formula; symmetry; case; method; remark; result
one additional F atom incorporated in an amorphous W64B20N16 matrix; -; in one cell, at the highest saddle of the easiest endless path, with nearby atoms B 1.95, W 2.01, W 2.10 Å away; r2SCAN; a learned potential made the glass; "Bader charge of F -0.80 e; rough partial volume of F 9.8 Å³; largest displacement of a host atom (one of W) 0.68 Å"
cubic Y2O3; Ia-3; F on O's site next to Si on Y's site, charge -2, on the Y site with 6 O at 2.25 to 2.33 Å, atom: F with 3 Y at 2.19 to 2.39 Å and 4 O at 2.69 to 2.76 Å, part of the defect; r2SCAN; -; Bader charge of F (ground state) -0.86 e